compound & space group & functional & result \\
\hline
Na2UN3 & C2/m & DFT (r2SCAN) & closest U–N contact distance 1.94 Å; closest Na–N contact distance 2.36 Å \\
WMo7 & R-3m & DFT (r2SCAN) & minimum Mo–Mo interatomic distance 2.73 Å; closest W–Mo contact distance 2.73 Å \\
Mg4As3 & I-43d & DFT (r2SCAN) & closest Mg–As contact distance 2.76 Å \\
Ni2PdPtTe6 & R3 & DFT (r2SCAN) & closest Ni–Te contact distance 2.59 Å; closest Pt–Te contact distance 2.69 Å; closest Pd–Te contact distance 2.70 Å \\